Computed values

* hydroxylated monoclinic HfO<sub>2</sub>(-111) surface (2.3 terminal OH/nm², 2.3 bridging OH/nm²), surface Hf atom (bonded to 6 O; 2.1 Å below the adsorbate-free surface's top heavy atom) beside the adsorbed product of the step O-H* + (O)2Hf(NMe2)2* → (O)3Hf(NMe2)* + HNMe2 (earlier: Hf(NMe2)4 binds at O-H and loses NMe2 as HNMe2, then the grafted group loses NMe2 as HNMe2 to another O-H), adsorbed at an areal density of 0.76/nm²: PBEsol ΔSCF on r²SCAN+rVV10 geometries (remark: its lab check passed, but had no case like this; the product may have lower forms; less sure for a transition metal in a compound) Hf 4f7/2 CLS relative to the substrate component -0.03 eV
* Si + Zr system (two neutral atoms in free space), lowest-energy state found, separate α and β spatial orbitals: scalar-relativistic Hartree-Fock (remark: unlike r2SCAN's) net number of unpaired spins at a separation of 2.2 Å 4